Calculated properties

r2SCAN meta-GGA gives SrMg2Ir4Si4 (I-42m) (at 7.5 GPa) a V/N of 17 Å3/atom.
PET-OMat-S (machine-learned potential) gives orthorhombic Pd4V3Ta (Pmm2) a V/N of 15 Å3/atom.